Formula & Symmetry & Case & Functional & Remark & Result \\
\hline
KLaGeSe4 & P21 & neutral Se vacancy (site 2 of 4), 28-atom cell, from the pure elements & PET-MAD-S 1.6+D3(BJ) (machine-learned potential) & - & E_f 1.63 eV \\
In3Ga2P3Sb2 & Cm & - & HSE06 & - & calculated electronic band gap 0.67 eV \\
Ge3Si2Sn & Cmc2_1 & (010) face, 10.5 Å film with H-terminated surfaces & HSE06 & doubtful: it includes the strain energy of another functional's geometry & surface energy referenced to the bulk and molecular H2 0.157 J m-2 \\
SrPd2Bi & R-3m & - & HSE12 & doubtful & density of states within about 0.4 eV of the Fermi energy 0.330 states/eV per atom \\
F6HgLiRb2 & Fm-3m & - & LDA & - & volume 14.1 Å³/atom \\
CuIrS2 & P2_1/m & neutral iridium on the sulfur site (site 2 of 2), 32 atoms per supercell, pure elements as reference & HSE06 & doubtful: it includes the strain energy of another functional's geometry & E_f 4.35 eV \\
CdCuGaHgSe4 & C2 & - & SCAN0 & doubtful: it includes the strain energy of another functional's geometry & CuHg2GaSe4–CuCd2GaSe4 mixing energy (I-42m endmembers as reference) -0.270 meV per atom \\
Cu2BiO4 & I41/a & - & r2SCAN & - & magnetization M 0.14 μB/atom \\
monoclinic silver carbonate & - & carbon-site silicon, 1 out of 6 & r2SCAN & - & substitutional energy -3.39 eV \\
AgSSeY & P2_1 & selenium-site phosphorus, 1 out of 8 & HSE06 & - & calculated maximum gap around the Fermi energy 1.673 eV; calculated occupied-unoccupied gap 0.000 eV \\
CoHfSi & P4/nmm & (100) face, d_slab = 5.5 Å & HSE06 & - & density of states within about 0.2 eV of the Fermi energy 0.563 states/eV per atom \\
Hf2N3Sc2 & P-1 & neutral scandium on the hafnium site, 28-atom supercell & r2SCAN+D3(BJ) & - & density of states within about 0.4 eV of the Fermi energy 0.307 states/eV per atom \\
GeHfTe & P4/nmm & (100) face, d_slab = 9.6 Å & r2SCAN & doubtful: it includes the strain energy of another functional's geometry & γ_surf 1.22 J m-2 \\
ordered Mg0.2Zn0.8O & Immm & - & rigid-ion Morse (force field) & without LO-TO splitting & highest Γ-point phonon frequency 670 cm⁻¹ \\
NbSiZr & Pnma & (010) face, d_slab = 3.6 Å & MS-PBEl & - & calculated electronic band gap 0.00 eV \\
Br2I2OW & C2/m & bromine-site sulfur, 25% S-doped & optB86b-vdW & doubtful & density of states within about 0.4 eV of the Fermi energy 0.587 states/eV per atom \\
Ba2O2SeTeZn2 & P3m1 & - & r2SCAN & - & calculated electronic band gap 1.48 eV \\
Au4InZn3 & P4/mmm & neutral zinc on the gold site, 32 atoms per supercell, pure elements as reference & MACE-MPA-0 (machine-learned potential) & - & E_f 0.29 eV \\
FeGa3N4 & P-43m & - & AM05 & not the ground state; doubtful: it includes the strain energy of another functional's geometry & GaN–FeN mixing energy (F-43m endmembers as reference) 207.0 meV per atom \\
Ge6Mn6Y & P6/mmm & - & PBEsol & - & volume 13.9 Å³/atom \\
thortveitite-type manganese pyrovanadate & - & - & PBEsol+U & - & magnetization M 0.91 μB/atom \\
BaO8P2Si & C2/m & oxygen-site bromine (4-fold site), 1 out of 24 & vdW-DF-cx & doubtful: it includes the strain energy of another functional's geometry & substitutional energy 4.81 eV \\
Au7PdRh & Imm2 & - & MACE-MPA-0 (machine-learned potential) & - & G_VRH 32.67 GPa; polycrystalline Young's modulus (Hill) 91.17 GPa; max. Γ phonon freq. (computed cell) 136.9 cm⁻¹; RhPd8–RhAu8 mixing energy (I4/mmm endmembers as reference) -21.64 meV per atom; Poisson's ratio from the Hill-averaged bulk and shear moduli 0.395; longitudinal wave velocity of the polycrystalline aggregate 3.336 km/s \\
NbPt12Ti3 & P4/mmm & neutral missing titanium atom (site 2 of 2), 32 atoms per supercell, pure elements as reference & MACE-MPA-0 (machine-learned potential) & - & E_f 2.83 eV \\